Calculated properties

Q: What does r²SCAN+SOC give for orthoferrite YFeO3?
A: The magnetocrystalline anisotropy constant is 0.021 MJ/m³ and the MAE is 0.0075 meV per magnetic atom.
In experiments on YFeO3 (Pnma), the magnetic anisotropy constant is 0.053 MJ/m³ (orthorhombic perovskite, 293 K, uniaxial perpendicular anisotropy Ku).

Task: estimate the r2SCAN meta-GGA result for Sr2Pt3AuGe4 (P-4m2).
Answer: magnitude of the Au quadrupole coupling constant 100 MHz and highest NQR transition frequency for Au 50.1 MHz